r²SCAN gives AgBS2 [I-42d] (remark: signs depend on the cell's orientation) an electro-optic coefficient r41 of -2.21 pm/V and an electro-optic coefficient r63 of -1.53 pm/V.
r²SCAN predicts that Ca2InAlS5 [Cmc21] (remark: signs depend on the cell's orientation) has an electro-optic coefficient r23 of 2.60 pm/V, an electro-optic coefficient r13 of 1.31 pm/V, an electro-optic coefficient r33 of 1.08 pm/V, an electro-optic coefficient r51 of 0.26 pm/V and an electro-optic coefficient r42 of -0.05 pm/V.